Calculated properties

1. a-SiO<sub>2</sub> with an OH site density of 4.1 sites/nm², (ethylcyclopentadienyl)(pyrrolyl)ruthenium adsorbed, in-plane cell area 1.45 nm², pressure of the gas 10 Pa: transition-state theory on optB88-vdW//r2SCAN+rVV10 (remark: not checked against measurements; one patch of a glass that a learned potential made; the slab has a lower form) log10 θ<sub>eq</sub> of the intact molecule at 250 °C, neglecting reactions 0.0
2. H-terminated Si<sub>0.5</sub>Ge<sub>0.5</sub>(100)-(2×1) (one H per dimer atom), Si2H6 adsorbed, 1.22 nm² periodic slab model: optB88-vdW//r2SCAN+rVV10 (remark: not checked against measurements; one random arrangement of the alloy) ΔE<sub>ads</sub> for the molecularly adsorbed state (negative = stable) -0.46 eV
3. monoclinic hafnium oxide (space group #14), oxygen vacancy (VO), charge -2, spin 1, on the O site with 4 Hf at a mean 2.20 Å, about C1 symmetry, nucleus: O with 3 Hf at 2.02 to 2.12 Å, 3.81 Å from the atom with the most spin: DD-PBE0 on HSE06 geometries (remark: the ground state is unsure) isotropic hyperfine parameter a for ¹⁷O -4.05 MHz, anisotropic ¹⁷O hyperfine coupling constant b (A∥ = a + 2b) -1.19 MHz, C<sub>Q</sub>(¹⁷O) 0.93 MHz, net unpaired spin inside the atomic Voronoi polyhedron 0.046 electrons
4. the gas-phase dissociative ionization e⁻ + MoFCl5 → MoCl5⁺ + F + 2 e⁻: PBE0-D3(BJ)//ωB97X-D3(BJ) (remark: not checked against measurements) E<sub>th</sub> (thermochemical, 0 K) 11.88 eV
5. amorphous In-Ga-Zn-O (In:Ga:Zn = 10:1:1), In atom (neighbours O at 2.06, 2.08, 2.09, 2.09 and 2.38 Å; nearest metal In at 3.11 Å; 2.36 Å from the defect) at an O vacancy (charge +2; the missing O was bonded to 4 In; nearest metals In at 2.1 Å, In at 2.4 Å, In at 2.6 Å, In at 2.6 Å and Zn at 3.4 Å): LAK ΔSCF on r2SCAN geometries (remark: not checked against measurements; a learned potential made the glass; without the cell's charged background, about 0.2 eV higher per unit of positive charge) indium 3d core-level binding energy minus its mean value in the film without defects 0.29 eV
6. β-Si3N4(0001) with 6.0 NH2 and 6.0 NH per nm², reaction Hf-N-H* + TaCl5 → Hf-N-TaCl4* + HCl (next cycle's ligand exchange; following N-H* + HfCl4 → N-HfCl3* + HCl and then N-HfCl3* + NH3 → N-HfCl2(NH2)* + HCl and then N-HfCl2(NH2)* + NH3 → N-HfCl(NH2)2* + HCl and then N-HfCl(NH2)2* + NH3 → N-Hf(NH2)3* + HCl; the grafted Hf is bonded to one N and two NH2 of the surface), 1.50 nm² cell: r2SCAN+rVV10 (remark: this method missed its lab check on barriers; a higher saddle may lie on the way; other bonds change too) energy barrier measured from the adsorbed state 0.66 eV, effective energy barrier including the desorption step (largest climb from any state to any later state) 1.80 eV
7. fcc-Rh(111)/C49-ZrSi<sub>2</sub>(001) interface, from bottom to top, interface supercell of 17:4 surface cells, strain no more than 2.2%, close-packed rows 11° off those of the crystal before: PBEsol + Landauer transport (remark: the same calculation in r2SCAN missed its lab check on sharp joins of pure metals; an idealized interface; may not be converged) AR 3.39 fΩ m², mean electron reflectance for upward incidence from the lower Rh 90.7 %, ⟨R⟩ from the top ZrSi<sub>2</sub> side 46.1 %, Landauer conductance per unit area 0.2020 ×10¹⁵ S/m²
8. Si-terminated PtSi(011) slab (axes b < a < c) carrying adsorbed OSiO: optB88-vdW//rev-vdW-DF2 (remark: the same calculation in rev-vdW-DF2 missed its lab check) E<sub>f</sub> [H<sub>2</sub>O(g)/SiH<sub>4</sub>(g)/H<sub>2</sub>(g) reference] -3.27 eV
9. O vacancy holding one H in amorphous Ga-Zn oxide (Ga:Zn = 1:2): r²SCAN (remark: a learned potential made the glass; not checked against measurements; leaves out levels buried in the valence band; some of its traps are shallow in r2SCAN, and may ionise in a larger cell) std. dev. over sites of the occupied defect KS level, charge -1 0.34 eV
10. Br⁻ + SnBr<sub>2</sub>⁺ ion-pair channel of gas-phase SnBr<sub>3</sub> under electron impact: B2GP-PLYP-D3(BJ)//ωB97X-D3(BJ) (remark: not checked against measurements) E<sub>th</sub> (thermochemical, 0 K) 7.64 eV
11. gaseous TiOF2⁺, doublet, cation of: difluorooxotitanium: ωB97X-D3(BJ) harmonic frequency ω_1 (of 6 modes, lowest first) 118 cm^-1, harmonic frequency ω_2 (of 6 modes, lowest first) 193 cm^-1, harmonic frequency ω_3 (of 6 modes, lowest first) 198 cm^-1, harmonic frequency ω_4 (of 6 modes, lowest first) 796 cm^-1, harmonic frequency ω_5 (of 6 modes, lowest first) 872 cm^-1, harmonic frequency ω_6 (of 6 modes, lowest first) 909 cm^-1
12. gas-phase reaction BH(NMe2)2 → B(NMe2)2 + H: PBE0-D3(BJ) (remark: not checked against measurements) ΔH<sub>diss</sub>(298 K) of the bond 423.6 kJ/mol, ΔS<sub>rxn</sub> at 298 K and 1 bar 122 J/(mol K)
13. Zn at the (11-22)[1-100] symmetric tilt grain boundary in hcp Ru, substituting on the most compressed Ru site, one solute atom per 0.95 nm²: r²SCAN (remark: this method missed its lab check) segregation energy ΔE<sub>seg</sub> from a bulk Ru substitutional site (negative if bound) -0.18 eV
14. the gas-phase reaction CuCl(PH3) → CuCl + PH3: PBE0-D3(BJ) (remark: this method missed its lab check) ΔH<sub>diss</sub>(298 K) of the bond 171.7 kJ/mol, ΔS<sub>rxn</sub> at 298 K and 1 bar 140 J/(mol K)
15. Lu<sub>2</sub>Cu<sub>2</sub>In (space group #127), r²SCAN geometry: HSE06 + Boltzmann transport with a constant mean free path (remark: not checked against measurements) [ρ(B) − ρ(0)]/ρ(0) (orbital, B ⊥ J, mean of three axes, Bλ = 100 T nm) 3.3 %, [ρ(B) − ρ(0)]/ρ(0) (orbital, B ⊥ J, mean of three axes, Bλ = 1000 T nm) 48 %, orbital LMR at B × MFP = 100 T nm (mean of three axes) 1.2 %, orbital LMR at B × MFP = 1000 T nm (mean of three axes) 18 %
16. interfacial P in the Ir(111)/Si<sub>3</sub>N<sub>4</sub>(0001) coincidence interface (beta polymorph of Si<sub>3</sub>N<sub>4</sub>), substituting on the most open Ir site, one solute atom per 1.60 nm², matched at 25:3 surface cells, rotated by 30°, Si<sub>3</sub>N<sub>4</sub> strained by 3.2% and 3.2%: r²SCAN (remark: not checked against measurements; an idealized interface, with no sites tried inside the Si3N4) segregation energy ΔE<sub>seg</sub> from a bulk Ir substitutional site (negative if bound) -2.07 eV
17. niobium (space group #229), iron at a substitutional site (FeNb): r2SCAN + defect scattering theory (remark: it's magnetic in only some functionals) Δρ<sub>0</sub>/c in the dilute limit 2.21 μΩ cm per at.%
18. interstitial H at the Σ5 (310)[001] symmetric tilt grain boundary in bcc Mo, uniaxial tensile strain along the GB normal at 0 K with fixed transverse dimensions, one hydrogen atom per 0.31 nm² of GB, bicrystal of 52 sites, 5.2 Å wide at its narrowest, 13 Å between GBs, strain measured from the undoped bicrystal's length: r²SCAN distance between the H-Mo neighbours that the load stretches most (at 0% strain) 2.17 Å, distance from the center of the largest void to the nearest nucleus at 0% strain 2.2 Å
19. a-In-Zn-O (cation ratio In:Zn = 1:3), In atom (bonded to 6 O; 3.99 Å from the defect) at an O vacancy holding one H (charge +1; as H on metal; the missing O was bonded to 1 In and 3 Zn; nearest metals Zn at 2.0 Å, Zn at 2.0 Å, In at 2.4 Å, Zn at 2.4 Å and Zn at 3.2 Å): r²SCAN (remark: such values missed their lab check, which had only other elements; a learned potential made the glass) ¹¹⁵In NMR quadrupolar coupling parameter C_Q 114 MHz, EFG asymmetry parameter η 0.34
20. cubic SrTiO3 (space group Pm-3m), interstitial F: HSE06 (remark: a lower state may be missing; this method missed its lab check) most positive stable charge state 1 e, minimum stable charge q<sub>min</sub> -1 e
21. the gas-phase reaction SbH2(nPr) → SbH + C3H8: ωB97M-V//PBE0-D3(BJ) (remark: not checked against measurements; the products need a change of spin) ΔH^‡(298 K), single step 180.3 kJ/mol, Gibbs free energy of activation at 298 K and 1 bar (one step) 178 kJ/mol, Gibbs free energy of activation at 500 K and 1 bar (one step) 178 kJ/mol, Gibbs free energy of activation at 700 K and 1 bar (one step) 177 kJ/mol
22. amorphous In-Ga-Zn-O (In:Ga:Zn = 1:3:2), O atom (bonded to 1 Ga and 2 Zn; 3.62 Å from the defect) at an O vacancy holding one H (charge +1; as H on metal; the missing O was bonded to 2 In and 1 Ga; nearest metals Ga at 1.8 Å, In at 2.1 Å, In at 2.2 Å, Ga at 3.1 Å and Ga at 3.2 Å): LAK on r2SCAN geometries (remark: such values missed their lab check; a learned potential made the glass) oxygen-17 quadrupolar coupling C_Q 3.97 MHz
23. gaseous Ti(NMe2)(OMe)3: PBE0-D3(BJ) magnitude of the dipole moment 0.68 D, HOMO level -6.20 eV, calculated frontier orbital energy gap 5.64 eV, zero-point vibrational energy 541.6 kJ/mol, standard-state entropy at 298 K 552 J/(mol K), ω of the strongest IR band (harmonic) 1194 cm^-1
24. epsilon-cobalt monosilicide, platinum substitutional on cobalt (PtCo): RPBE (remark: a doubtful electronic state; not checked against measurements) relaxation volume 7.3 Å3, biaxial strain coefficient of the formation energy, (001) plane, tensile strain positive -114 meV/%, strain coefficient of the formation energy for uniaxial stress along [100], tension positive -41 meV/%